Computed values

Formula & Symmetry & Case & Method & LDA energy relative to the mixture of competing phases [meV per atom] \\
\hline
HfZr5C4 & C2/m & compare: mixture & LDA against the same mixture relaxed again & 60 \\
ordered Hf0.5Ti0.5C & No. 166 & compare: mixture & LDA against the same mixture relaxed again & 47 \\
MgPtSi & Pnma & compare: mixture & LDA against the same mixture relaxed again & -21 \\
Zr6CoAs2 (zirconium cobalt arsenide) & No. 189 & compare: mixture & LDA against the same mixture relaxed again & -36 \\
Sc5Se6 (scandium selenide) & No. 12 & compare: mixture & LDA against the same mixture relaxed again & -24 \\
Zr3GeO8 & I-42m & compare: mixture & LDA against the same mixture relaxed again & 0.0 \\
Zr2V2C3 (zirconium vanadium carbide) & No. 12 & compare: mixture & LDA against the same mixture relaxed again & -7 \\
Cu2InO4 (copper indium oxide) & No. 88 & compare: mixture & LDA against the same mixture relaxed again & -6 \\